Task: estimate the transition-state theory on rev-vdW-DF2//r2SCAN+rVV10 result for the reaction SiMe3(NEt2) → C7H18NSi* + H* (by C-H scission, with the H going to the surface's N; SiMe3(NEt2) = (diethylamino)trimethylsilane) on pristine TiN(100) (1.16 nm² supercell, gas pressure 10 Pa) (remark: this method missed its lab check on sticking probabilities; with estimated vibrations).
Answer: log10(k/s⁻¹) from the adsorbed state at 250 °C 1.9